First-principles data

largely disordered Be<sub>3</sub>Pb deposited on a-Al<sub>2</sub>O<sub>3</sub>, interfacial oxygen 7 nm⁻²
functional: r2SCAN meta-GGA
remark: a learned potential made the glass
work function of the parted electrode: 4.666 eV